{"formula": "orthorhombic NaAlPoTe", "sg": "Ima2", "xc": "DFT-LDA", "remark": "doubtful", "mean electronic relative permittivity": 8.673, "long-wavelength refractive index (mean over directions)": 2.945}
{"formula": "CaC2-type SrC2", "case": "ε_biax = +0.5% in the (100) plane", "xc": "PET-OMat-S (machine-learned potential)", "energy relative to the unstrained cell [meV/atom]": 0.439, "mean in-plane stress, positive in tension [GPa]": 0.689}
{"formula": "MgZnCd2Te4", "sg": "Pm", "xc": "GGA-PBEsol", "remark": "doubtful: the k-mesh, or the interpolation on it, may be too coarse", "mean electronic relative permittivity": 8.075}
{"formula": "Mg2Al2S3Te2", "sg": "P-3m1", "case": "-2.4% biaxial strain in the (0001) plane", "xc": "rVV10", "volume [Å³/atom]": 23.7}
{"formula": "hexagonal TeS", "sg": "P6_3/mmc", "xc": "HISS", "calculated band gap [eV]": 0.00}
{"formula": "Cu2ZnGa2Se5", "sg": "Cm", "xc": "r2SCAN meta-GGA", "remark": "doubtful: the gap is so narrow that the bands may be inverted", "hole mass (harmonic mean over directions) [m_e]": 0.557}
{"formula": "tetragonal Hf2W", "sg": "I4/mmm", "xc": "r2SCAN+SOC", "formation energy [eV/atom]": 0.16}
{"formula": "orthorhombic BaCdLa2O5", "sg": "Immm", "xc": "MACE-MPA-0 (machine-learned potential)", "remark": "without LO-TO splitting", "highest zone-center phonon [cm-1]": 729}
{"formula": "Heusler NbRu2Ga", "xc": "r2SCAN+SOC", "density of states within about 0.2 eV of the Fermi level [states/eV per atom]": 0.046}
{"formula": "cubic GeSb", "sg": "Fm-3m", "xc": "SCAN+rVV10", "remark": "doubtful", "mean Fermi velocity [10⁵ m/s]": 15.03}
{"formula": "YCuNiGe2", "sg": "I-4m2", "xc": "GGA-PBEsol", "density of states within about 0.2 eV of the Fermi level [states/eV per atom]": 0.393, "shear modulus (Hill average) [GPa]": 56.48, "Young's modulus (Hill average) [GPa]": 147.1, "elastic constant C11 [GPa]": 202.7, "elastic constant C12 [GPa]": 58.41, "elastic constant C13 [GPa]": 100.8}
{"formula": "PtNi5", "sg": "P-6m2", "case": "on the lattice of CoNi5", "xc": "AM05+SOC", "density of states within about 0.2 eV of the Fermi level [states/eV per atom]": 1.814, "largest spin moment on one atom [μB]": 0.647, "largest orbital moment on one atom, in size [μB]": 0.048}
{"formula": "alpha-TeO2", "xc": "GGA-PBEsol", "static dielectric constant": 26.2, "lab value": "static permittivity = 23.4 (single crystal, 298 K)"}
{"formula": "tetragonal ordered ZrIn0.5Al0.5", "sg": "P4/mmm", "xc": "HISS", "density of states within about 0.2 eV of the Fermi level [states/eV per atom]": 0.467, "mean Fermi velocity [10⁵ m/s]": 5.594, "shear modulus (Hill average) [GPa]": 63.88, "Young's modulus (Hill average) [GPa]": 159.9, "elastic constant C11 [GPa]": 192.5, "elastic constant C12 [GPa]": 70.20}
{"formula": "Sc3Sn", "sg": "P63/mmc", "case": "on the lattice of Ti3Sn", "xc": "CHGNet 0.3.0 (machine-learned potential)", "lowest optical phonon at the zone centre (negative if imaginary) [cm⁻¹]": 75.91}
{"formula": "orthorhombic Eu2Rh4AsP3", "sg": "Amm2", "xc": "HSE06 hybrid DFT", "remark": "doubtful: the cell isn't fully relaxed", "calculated band gap [eV]": 0.00}